Simulation summary

We ran optB86b-vdW on r²SCAN geometries on In diffusion by exchange with a vacancy in molybdenum monophosphide (MoP) (P-6m2, No. 187) (substitutional on the P site, paired with a P vacancy, chemical potentials limited by the elemental phases or spontaneous vacancy formation, competing compounds neglected) (remark: the same calculation in r2SCAN missed its lab check; diffusion in real samples may be far faster) and found that its activation energy of diffusion with equilibrium vacancies (Mo-rich) is 3.60 eV and its activation energy of diffusion with equilibrium vacancies (P-rich) is 4.97 eV.
We ran r2SCAN on Fe diffusion by exchange with a vacancy in molybdenum monocarbide (MoC) (P-6m2, No. 187) (substitutional on the C site, paired with a C vacancy, chemical potentials limited by the elemental phases or spontaneous vacancy formation, competing compounds neglected) (remark: this method missed its lab check; a lower path may be missing; diffusion in real samples may be far faster) and found that its activation energy of diffusion with equilibrium vacancies (Mo-rich) is 4.03 eV and its activation energy of diffusion with equilibrium vacancies (C-rich) is 4.46 eV.
We ran RPBE on r²SCAN geometries on Pd diffusion by exchange with a vacancy in titanium monocarbide (TiC) (Fm-3m, No. 225) (substitutional on the C site, paired with a C vacancy, chemical potentials limited by the elemental phases or spontaneous vacancy formation, competing compounds neglected) (remark: the same calculation in r2SCAN missed its lab check; diffusion in real samples may be far faster) and found that its activation energy of diffusion with equilibrium vacancies (Ti-rich) is 2.35 eV and its activation energy of diffusion with equilibrium vacancies (C-rich) is 2.85 eV.
When Ag diffusion by exchange with a vacancy in ruthenium monosilicide (RuSi) (Pm-3m, No. 221) (substitutional on the Ru site, paired with a Ru vacancy, chemical potentials limited by the elemental phases or spontaneous vacancy formation, competing compounds neglected) is calculated with optB86b-vdW on r²SCAN geometries (remark: the same calculation in r2SCAN missed its lab check; may not be converged with the cell's size; an upper bound; diffusion in real samples may be far faster), the activation energy of diffusion with equilibrium vacancies (Ru-rich) is 4.53 eV and the activation energy of diffusion with equilibrium vacancies (Si-rich) is 3.93 eV.
We ran optB86b-vdW on r²SCAN geometries on Os diffusion by exchange with a vacancy in AlTiN2 (I41/amd, No. 141) (ordered-alloy cell, substitutional defect at N as a complex with a N monovacancy) (remark: the same calculation in r2SCAN missed its lab check; diffusion in real samples may be far faster) and found that its activation energy of diffusion with equilibrium vacancies (against N2) is 6.18 eV.
When Ru migration by the vacancy mechanism in Ni3Si (Pm-3m) (on Ni's site, paired with a vacancy of Ni, rich limits set by the pure elements or spontaneous vacancies, ignoring other compounds) is calculated with r2SCAN (remark: this method missed its lab check; an upper bound; diffusion in real samples may be far faster), the activation energy of diffusion with equilibrium vacancies (Ni-rich) is 2.66 eV and the activation energy of diffusion with equilibrium vacancies (Si-rich) is 2.08 eV.
We ran r2SCAN on Os migration by the vacancy mechanism in Nb4N3 (I4/mmm) (on Nb's site, paired with a vacancy of Nb, rich limits set by the pure elements or spontaneous vacancies, ignoring other compounds) (remark: this method missed its lab check; diffusion in real samples may be far faster) and found that its activation energy of diffusion with equilibrium vacancies (Nb-rich) is 4.68 eV and its activation energy of diffusion with equilibrium vacancies (N-rich) is 3.06 eV.
When Ge diffusion by exchange with a vacancy in Al3Ni2 (P-3m1, No. 164) (substitutional on the Al site, paired with an Al vacancy, chemical potentials limited by the elemental phases or spontaneous vacancy formation, competing compounds neglected) is calculated with r2SCAN (remark: this method missed its lab check; an upper bound; diffusion in real samples may be far faster), the activation energy of diffusion with equilibrium vacancies (Ni-rich) is 2.85 eV and the activation energy of diffusion with equilibrium vacancies (Al-rich) is 3.91 eV.
We ran PBEsol on r²SCAN geometries on Sc migration by the vacancy mechanism in NiAl (Pm-3m) (on Al's site, paired with a vacancy of Al, rich limits set by the pure elements or spontaneous vacancies, ignoring other compounds) (remark: the same calculation in r2SCAN missed its lab check; an upper bound; diffusion in real samples may be far faster) and found that its activation energy of diffusion with equilibrium vacancies (Ni-rich) is 2.69 eV and its activation energy of diffusion with equilibrium vacancies (Al-rich) is 3.81 eV.
When Y migration by the vacancy mechanism in ScAl (Pm-3m) (starting from Y on Al's site and a vacancy of Al, whose lowest pair has Y moved to Sc's site, rich limits set by the pure elements or spontaneous vacancies, ignoring other compounds) is calculated with r2SCAN (remark: this method missed its lab check; the whole cell distorts, so it may depend on the cell's size; an upper bound; diffusion in real samples may be far faster), the activation energy of diffusion with equilibrium vacancies (Sc-rich) is 2.98 eV and the activation energy of diffusion with equilibrium vacancies (Al-rich) is 3.96 eV.
We ran r2SCAN on Ir diffusion by exchange with a vacancy in rhodium monosilicide (RhSi) (Pnma, No. 62) (substitutional on the Rh site, paired with a Rh vacancy, b < a < c setting, chemical potentials limited by the elemental phases or spontaneous vacancy formation, competing compounds neglected) (remark: this method missed its lab check; diffusion in real samples may be far faster) and found that its activation energy of diffusion with equilibrium vacancies (Rh-rich) is 5.88 eV and its activation energy of diffusion with equilibrium vacancies (Si-rich) is 4.19 eV.
When La diffusion by exchange with a vacancy in titanium silicocarbide (Ti3SiC2) (P63/mmc, No. 194) (on the Si sublattice, in a pair with one Si vacancy) is calculated with RPBE on r²SCAN geometries (remark: the same calculation in r2SCAN missed its lab check; diffusion in real samples may be far faster), the activation energy of diffusion with equilibrium vacancies (against bulk Si) is 2.65 eV.
We ran PBEsol on r²SCAN geometries on Sb diffusion by exchange with a vacancy in titanium mononitride (TiN) (Fm-3m, No. 225) (substitutional on the N site, paired with a N vacancy, chemical potentials limited by the elemental phases or spontaneous vacancy formation, competing compounds neglected) (remark: the same calculation in r2SCAN missed its lab check; diffusion in real samples may be far faster) and found that its activation energy of diffusion with equilibrium vacancies (Ti-rich) is 2.84 eV and its activation energy of diffusion with equilibrium vacancies (N-rich) is 5.38 eV.
We ran optB86b-vdW on r²SCAN geometries on Li diffusion by exchange with a vacancy in AlOs (Pm-3m, No. 221) (substitutional on the Os site, paired with an Os vacancy, chemical potentials limited by the elemental phases or spontaneous vacancy formation, competing compounds neglected) (remark: the same calculation in r2SCAN missed its lab check; an upper bound; diffusion in real samples may be far faster) and found that its activation energy of diffusion with equilibrium vacancies (Os-rich) is 3.94 eV and its activation energy of diffusion with equilibrium vacancies (Al-rich) is 3.20 eV.
When Li diffusion by exchange with a vacancy in AlTi2C (P63/mmc, No. 194) (on the Al sublattice, in a pair with one Al vacancy) is calculated with PBEsol on r²SCAN geometries (remark: the same calculation in r2SCAN missed its lab check; a structure wasn't relaxed in its final electronic state; diffusion in real samples may be far faster), the activation energy of diffusion with equilibrium vacancies (against bulk Al) is 3.80 eV.
When Be diffusion by exchange with a vacancy in titanium disilicide (TiSi2) (Fddd, No. 70) (Si-substitutional, in a pair with V_Si, axes chosen so that c > b > a, rich limits at Δμi = 0 or zero vacancy formation energy, whichever is reached first, without other compounds) is calculated with PBEsol on r²SCAN geometries (remark: the same calculation in r2SCAN missed its lab check; diffusion in real samples may be far faster), the activation energy of diffusion with equilibrium vacancies (Ti-rich) is 2.58 eV and the activation energy of diffusion with equilibrium vacancies (Si-rich) is 3.59 eV.
When Be migration by the vacancy mechanism in CoSi2 (Fm-3m) (on Si's site, paired with a vacancy of Si, rich limits set by the pure elements or spontaneous vacancies, ignoring other compounds) is calculated with r2SCAN (remark: this method missed its lab check; an upper bound; diffusion in real samples may be far faster), the activation energy of diffusion with equilibrium vacancies (Co-rich) is 3.38 eV and the activation energy of diffusion with equilibrium vacancies (Si-rich) is 3.99 eV.
When Si diffusion by exchange with a vacancy in hafnium monocarbide (HfC) (Fm-3m, No. 225) (substitutional on the Hf site, paired with a Hf vacancy, chemical potentials limited by the elemental phases or spontaneous vacancy formation, competing compounds neglected) is calculated with r2SCAN (remark: this method missed its lab check; a lower path may be missing; diffusion in real samples may be far faster), the activation energy of diffusion with equilibrium vacancies (Hf-rich) is 10.50 eV and the activation energy of diffusion with equilibrium vacancies (C-rich) is 9.06 eV.
When Ga diffusion by exchange with a vacancy in tungsten silicide (WSi2) (I4/mmm, No. 139) (substitutional on the Si site, paired with a Si vacancy, chemical potentials limited by the elemental phases or spontaneous vacancy formation, competing compounds neglected) is calculated with PBEsol on r²SCAN geometries (remark: the same calculation in r2SCAN missed its lab check; may not be converged with the cell's size; diffusion in real samples may be far faster), the activation energy of diffusion with equilibrium vacancies (W-rich) is 2.46 eV and the activation energy of diffusion with equilibrium vacancies (Si-rich) is 3.13 eV.
We ran RPBE on r²SCAN geometries on V migration by the vacancy mechanism in HfN (Fm-3m) (on Hf's site, paired with a vacancy of Hf, rich limits set by the pure elements or spontaneous vacancies, ignoring other compounds) (remark: the same calculation in r2SCAN missed its lab check; diffusion in real samples may be far faster) and found that its activation energy of diffusion with equilibrium vacancies (Hf-rich) is 4.16 eV and its activation energy of diffusion with equilibrium vacancies (N-rich) is 3.39 eV.
We ran RPBE on r²SCAN geometries on Y diffusion by exchange with a vacancy in niobium mononitride (NbN) (P-6m2, No. 187) (substitutional on the Nb site, paired with a Nb vacancy, chemical potentials limited by the elemental phases or spontaneous vacancy formation, competing compounds neglected) (remark: the same calculation in r2SCAN missed its lab check; diffusion in real samples may be far faster) and found that its activation energy of diffusion with equilibrium vacancies (Nb-rich) is 5.29 eV and its activation energy of diffusion with equilibrium vacancies (N-rich) is 3.38 eV.
When Ni diffusion by exchange with a vacancy in purple gold (AuAl2) (Fm-3m, No. 225) (substitutional on the Al site, paired with an Al vacancy, chemical potentials limited by the elemental phases or spontaneous vacancy formation, competing compounds neglected) is calculated with optB86b-vdW on r²SCAN geometries (remark: the same calculation in r2SCAN missed its lab check; an upper bound; diffusion in real samples may be far faster), the activation energy of diffusion with equilibrium vacancies (Au-rich) is 1.73 eV and the activation energy of diffusion with equilibrium vacancies (Al-rich) is 2.39 eV.
When Os diffusion by exchange with a vacancy in ruthenium monoaluminide (RuAl) (Pm-3m, No. 221) (substitutional on the Al site, paired with an Al vacancy, chemical potentials limited by the elemental phases or spontaneous vacancy formation, competing compounds neglected) is calculated with PBEsol on r²SCAN geometries (remark: the same calculation in r2SCAN missed its lab check; an upper bound; a lower path may be missing; the vacancy wasn't relaxed in its final electronic state; diffusion in real samples may be far faster), the activation energy of diffusion with equilibrium vacancies (Ru-rich) is 6.34 eV and the activation energy of diffusion with equilibrium vacancies (Al-rich) is 7.60 eV.
We ran RPBE on r²SCAN geometries on Be diffusion by exchange with a vacancy in tantalum metal (Ta) (Im-3m, No. 229) (on the Ta sublattice, in a pair with one Ta vacancy) (remark: the same calculation in r2SCAN missed its lab check on differences between solutes) and found that its activation energy of diffusion with equilibrium vacancies is 3.35 eV and its activation energy of diffusion at a fixed vacancy concentration is 0.40 eV.